## AlAuLu in P31m, trigonal
PBEsol results
average DOS within approximately ±0.4 eV of the Fermi level: 0.487 states/eV per atom